Q: What does GGA-PBEsol give for AlAgSeS [I2_12_12_1] (remark: without LO-TO splitting)?
A: The highest optical phonon frequency at Γ is 420 cm-1.

Task: estimate the revPBE result for Al3NiAg [P3m1].
Answer: heat of formation -0.26 eV/atom

Q: What does GGA-PBEsol give for GeSi7C7Sn [P3m1] (+0.5% uniaxial deformation along [0001])?
A: The cell length a is 3.183 Å, the cell parameter along the c axis is 21.88 Å, the calculated density is 4.082 g cm⁻³, the mean nearest-neighbour distance is 1.934 Å, the minimum first-shell distance around C is 1.842 Å and the maximum first-shell bond length around carbon is 2.062 Å.

Q: What does GGA-PBEsol give for Co2RuSi6 [P-3m1]?
A: The elastic stiffness constant C33 is 297.6 GPa and the elastic stiffness constant C44 is 72.28 GPa.